intermetallic NbCo4Pt in F-43m, No. 216 was studied in LDA (remark: doubtful: it includes the strain energy of another functional's geometry), where its energy of formation equals -0.2 eV/atom.
intermetallic Ti5MoRu4 in P4/mmm, No. 123 was studied in MACE-MPA-0 (machine-learned potential), where its energy of formation equals -0.6 eV/atom.